Simulation summary

According to HSE, neutral interstitial Cu in monoclinic H4CoO2Br2 [C2/m, no. 12] (27-atom cell) (remark: doubtful) has a computed largest Eg near the Fermi energy of 1.176 eV.
According to GGA-PBEsol, the (101) facet of tetragonal La2YSb2 [P4/mbm, no. 127] (7.7 Å film) has a γ_surf of 1.19 J/m².